Calculated properties

Calculations on 1T-RhTe2 (P-3m1) (pH: 0) with RPBE yield a potential at which OH adsorbs in RPBE of 0.99 V and an electrosorption valency of OH in RPBE of -1.